Within DFT-PBEsol, GdCoNi4 (space group Cmmm) (uniaxial [100] strain of +0.5%) is found to have a longest distance from Gd to its first shell of neighbours of 3.135 Å and a mean transverse strain of -0.137 %.
orthorhombic gadolinium scandate (+2% equibiaxial strain in (001)) was studied in DFT-PBE, where its longest distance from Gd to its first shell of neighbours equals 2.955 Å and its strain normal to the (001) plane equals -1.617 %.